First-principles data

orthorhombic CaCl₂ (Pnnm) was studied in HSE06, where its calculated least direct gap equals 7.06 eV. In the lab, it shows a band gap of 10.5 eV (single crystal, XPS and quantum yield).
La2I (P-3m1) was studied in r2SCAN, where its volume equals 38 Å³ per atom.
cubic CuBeP (F-43m) was studied in HSE06, where its volume equals 13 Å³ per atom.
tetragonal InTiNbO₆ (P4₂nm) was studied in r2SCAN, where its volume equals 12 Å³ per atom.
hexagonal YPdP (P6₃/mmc) was studied in r2SCAN, where its net moment equals 0.0 μB per atom.
Within r2SCAN+rVV10, averaged at 300 K, monoclinic CaGeI₄ (P2₁/m) is found to have a mean hole mass of 2.53 mₑ.
PbO2 (P-3m1) was studied in r2SCAN, where its calculated band gap equals 0.8 eV. As measured, PbO2 (β, P42/mnm) has an optical gap of 1.7 eV.
Within HSE06, monoclinic Sr₂Hf(CN₂)₄ (C2/m) is found to have a calculated band gap of 3.5 eV.